* Zn3Fe4Mo6O24 (space group P-1): r²SCAN+U shifted to the HSE06 gap refractive index at 589 nm at 40° to the c axis 2.30, index of refraction at 37° to the a-axis for a wavelength of 589 nm 2.50, refractive index at 589 nm in a direction 37° from the b axis 2.52